Calculated properties

We ran GGA-PBEsol on Sb on Nb's site at the 1/2⟨111⟩ edge dislocation in Nb [Im-3m] (Burgers vector 1/2⟨111⟩, line along ⟨112⟩, glide plane (110), one defect per 8.0 Å of line) (remark: the same calculation in r2SCAN missed its lab check in other metals) and found that its binding energy to the dislocation (positive = attractive) is 0.09 eV. When interstitial Si at the perfect 60° dislocation in Si [Fd-3m] (Burgers vector 1/2⟨110⟩, line along ⟨110⟩, glide plane (111), core structure: glide set, with a 5/7 ring and its core atoms paired along the line, one defect per 15.4 Å of line) is calculated with r²SCAN (remark: this method missed its lab check), the segregation energy to the dislocation with EF at VBM + 0.21 eV, sign chosen so that positive means attraction is 1.86 eV and the segregation energy to the dislocation with EF at VBM + 0.34 eV, sign chosen so that positive means attraction is 2.12 eV. When Zn on Ta's site at the 1/2⟨111⟩ edge dislocation in Ta [Im-3m] (Burgers vector 1/2⟨111⟩, line along ⟨112⟩, glide plane (110), one defect per 8.0 Å of line) is calculated with GGA-PBEsol (remark: the same calculation in r2SCAN missed its lab check), the binding energy to the dislocation (positive = attractive) is 0.61 eV. We ran r²SCAN on Ni interstitial at the Ga core of the vacancy-type Frank partial in gallium arsenide [F-43m, No. 216] (partial with b = 1/3⟨111⟩ bounding a (111) stacking fault, ξ ∥ ⟨110⟩, lowest-energy core of those found, 1 defect per 16.0 Å of line length) (remark: this method missed its lab check in Si; includes the potential of a charged line, which depends on the cell) and found that its segregation energy to the dislocation with EF at VBM + 0.09 eV, sign chosen so that positive means attraction is 1.15 eV and its segregation energy to the dislocation with EF at VBM + 0.85 eV, sign chosen so that positive means attraction is 0.96 eV. We ran r²SCAN on F interstitial at the Ga-core 90° Shockley partial dislocation in gallium antimonide [F-43m, No. 216] (Burgers vector 1/6⟨112⟩, line along ⟨110⟩, glide plane (111), core structure: glide set, with the double-period reconstruction, one defect per 17.3 Å of line) (remark: this method missed its lab check in Si; depends on the cell, as carriers may sit on the other dislocation) and found that its defect–dislocation binding energy at midgap EF, q = 0 at the core and q = -1 in the bulk, positive for attraction is 1.06 eV and its defect–dislocation binding energy for q = -1, positive for attraction is 0.13 eV. When Cr_Ga at a perfect a-type screw dislocation in the basal plane in gallium nitride [P6₃mc, No. 186] (Burgers vector 1/3⟨11-20⟩, line along ⟨11-20⟩, core structure: shuffle set, in the middle of a six-membered ring, one defect per 12.7 Å of line) is calculated with r²SCAN (remark: this method missed its lab check in Si), the defect–dislocation binding energy at midgap EF, q = 0 at the core and q = +1 in the bulk, positive for attraction is 0.47 eV, the defect–dislocation binding energy for q = +1, positive for attraction is 0.34 eV and the defect–dislocation binding energy for q = 0, positive for attraction is 1.10 eV. When substitutional W on the Si site at the Si core of a Lomer dislocation in silicon carbide [F-43m, No. 216] (Burgers vector 1/2⟨110⟩, line along ⟨110⟩, glide plane (001), core structure: 5/7 ring, one defect per 12.3 Å of line) is calculated with HSE06 on r2SCAN geometries (remark: the same calculation in r2SCAN missed its lab check in Si; the crystal between the cell's cores is strongly sheared), the defect–dislocation binding energy at midgap EF, q = +2 at the core and q = +1 in the bulk, positive for attraction is 1.38 eV, the defect–dislocation binding energy for q = +2, positive for attraction is 1.40 eV, the defect–dislocation binding energy for q = +1, positive for attraction is 1.37 eV and the defect–dislocation binding energy for q = 0, positive for attraction is 1.54 eV. We ran HSE06 on r2SCAN geometries on Sc on Al's site at the threading screw (c-type) dislocation in AlN [P63mc] (Burgers vector [0001], line along [0001], lowest core structure found, one defect per 10.0 Å of line) (remark: the same calculation in r2SCAN missed its lab check in Si) and found that its segregation energy to the dislocation with EF at VBM + 1.8 eV, sign chosen so that positive means attraction is 2.48 eV and its segregation energy to the dislocation with EF at VBM + 3.94 eV, sign chosen so that positive means attraction is 2.88 eV. We ran HSE06 on r2SCAN geometries on Si on Ga's site at the P core of the perfect 60° dislocation in GaP [F-43m] (Burgers vector 1/2⟨110⟩, line along ⟨110⟩, glide plane (111), core structure: glide set, with a 5/7 ring and a single period, one defect per 15.4 Å of line) (remark: the same calculation in r2SCAN missed its lab check in Si; includes the potential of a charged line, which depends on the cell) and found that its segregation energy to the dislocation with EF at VBM + 0.68 eV, sign chosen so that positive means attraction is 0.64 eV and its segregation energy to the dislocation with EF at VBM + 1.51 eV, sign chosen so that positive means attraction is 0.64 eV. We ran HSE06 on r2SCAN geometries on Te-site S in the core of the 30° Te-core Shockley partial in zinc telluride [F-43m, No. 216] (b = 1/6⟨112⟩, ξ ∥ ⟨110⟩, slip plane (111), lowest-energy core configuration found, one defect every 17.3 Å along the line) (remark: the same calculation in r2SCAN missed its lab check in Si) and found that its defect–dislocation binding energy for q = 0, positive for attraction is 0.28 eV. We ran r²SCAN on substitutional Cu on the In site at the In core of a Lomer dislocation in indium phosphide [F-43m, No. 216] (Burgers vector 1/2⟨110⟩, line along ⟨110⟩, glide plane (001), core structure: 5/7 ring, one defect per 16.7 Å of line) (remark: this method missed its lab check in Si; may be much too strong, as the cell's other dislocations add to the shear; the crystal between the cell's cores is strongly sheared) and found that its defect–dislocation binding energy for q = 0, positive for attraction is 1.12 eV. When Ru substituting for Ti at an ⟨a⟩-type edge dislocation on the prismatic plane in titanium [P6₃/mmc, No. 194] (Burgers vector b = 1/3⟨11-20⟩, dislocation line ∥ [0001], glide plane (1-100), defect spacing along the line 9.2 Å) is calculated with RPBE on PBEsol geometries (remark: the same calculation in r2SCAN missed its lab check in other metals), the binding energy to the dislocation (positive = attractive) is 0.96 eV. We ran HSE06 on r2SCAN geometries on substitutional In on the B site at the As-core 30° Shockley partial in boron arsenide [F-43m, No. 216] (Burgers vector 1/6⟨112⟩, line along ⟨110⟩, glide plane (111), core structure: glide set, with its core atoms paired along the line, one defect per 13.5 Å of line) (remark: the same calculation in r2SCAN missed its lab check in Si) and found that its segregation energy to the dislocation with EF at VBM + 0.12 eV, sign chosen so that positive means attraction is 1.29 eV and its segregation energy to the dislocation with EF at VBM + 1.16 eV, sign chosen so that positive means attraction is 1.29 eV. We ran HSE06 on r2SCAN geometries on N on O's site at the perfect basal screw dislocation in ZnO [P63mc] (Burgers vector 1/3⟨11-20⟩, line along ⟨11-20⟩, core structure: shuffle set, in the middle of a six-membered ring, one defect per 12.9 Å of line) (remark: the same calculation in r2SCAN missed its lab check in Si) and found that its defect–dislocation binding energy for q = 0, positive for attraction is 0.62 eV and its defect–dislocation binding energy for q = -1, positive for attraction is 0.16 eV. We ran r2SCAN on PBEsol geometries on Pt-site In impurity at the 60° dislocation (b = 1/2⟨110⟩) in platinum [Fm-3m, No. 225] (slip vector 1/2⟨110⟩ on (111), line sense along ⟨110⟩, one defect per 8.3 Å of dislocation length) (remark: this method missed its lab check in other metals) and found that its binding energy to the dislocation (positive = attractive) is 0.39 eV. We ran r2SCAN on PBEsol geometries on Fe substituting for Mo at a ⟨100⟩ edge dislocation in molybdenum [Im-3m, No. 229] (slip vector ⟨100⟩ on (011), line sense along ⟨011⟩, one defect per 8.9 Å of dislocation length) (remark: this method missed its lab check in other metals; relaxed with another moment than this method's) and found that its binding energy to the dislocation (positive = attractive) is 1.20 eV. We ran r²SCAN on the C vacancy at the interstitial-type Frank partial dislocation in carbon [Fd-3m, No. 227] (Burgers vector 1/3⟨111⟩, line along ⟨110⟩, fault plane (111), core structure: 5/7 ring, with every atom fourfold, one defect per 10.1 Å of line) (remark: this method missed its lab check in Si) and found that its segregation energy to the dislocation with EF at VBM + 0.14 eV, sign chosen so that positive means attraction is 6.36 eV and its segregation energy to the dislocation with EF at VBM + 3.3 eV, sign chosen so that positive means attraction is 5.43 eV. We ran HSE06 on r2SCAN geometries on Cu on Al's site at the P core of the 30° Shockley partial in AlP [F-43m] (Burgers vector 1/6⟨112⟩, line along ⟨110⟩, glide plane (111), core structure: glide set, with its core atoms paired along the line, one defect per 15.5 Å of line) (remark: the same calculation in r2SCAN missed its lab check in Si; includes the potential of a charged line, which depends on the cell) and found that its defect–dislocation binding energy for q = -1, positive for attraction is 1.01 eV and its defect–dislocation binding energy for q = -2, positive for attraction is 0.81 eV. We ran RPBE on PBEsol geometries on argon replacing tungsten at the pure screw (1/2)⟨111⟩ dislocation in tungsten [Im-3m, No. 229] (dislocation with b = 1/2⟨111⟩ lying along ⟨111⟩, defect–image distance 8.2 Å along the line) (remark: the same calculation in r2SCAN missed its lab check) and found that its binding energy to the dislocation (positive = attractive) is 1.51 eV. We ran r²SCAN on interstitial Ge at the 90° Shockley partial in Ge [Fd-3m] (Burgers vector 1/6⟨112⟩, line along ⟨110⟩, glide plane (111), core structure: glide set, with the single-period reconstruction, one defect per 16.1 Å of line) (remark: this method missed its lab check in Si; may include the metastable core's own relaxation) and found that its defect–dislocation binding energy for q = 0, positive for attraction is 2.31 eV. We ran r²SCAN on Ag interstitial at the Te-core 30° Shockley partial dislocation in cadmium telluride [F-43m, No. 216] (b = 1/6⟨112⟩, ξ ∥ ⟨110⟩, slip plane (111), lowest-energy core configuration found, one defect every 18.5 Å along the line) (remark: this method missed its lab check in Si; includes the potential of a charged line, which depends on the cell) and found that its segregation energy to the dislocation with EF at VBM + 0.51 eV, sign chosen so that positive means attraction is 1.13 eV and its segregation energy to the dislocation with EF at VBM + 1.12 eV, sign chosen so that positive means attraction is 1.13 eV. We ran r²SCAN on Al-site In in the core of the 90° Al-core Shockley partial in aluminum arsenide [F-43m, No. 216] (Burgers vector 1/6⟨112⟩, line along ⟨110⟩, glide plane (111), core structure: glide set, with the double-period reconstruction, one defect per 16.1 Å of line) (remark: this method missed its lab check in Si) and found that its segregation energy to the dislocation with EF at VBM + 0.78 eV, sign chosen so that positive means attraction is 0.38 eV and its segregation energy to the dislocation with EF at VBM + 1.29 eV, sign chosen so that positive means attraction is 0.35 eV.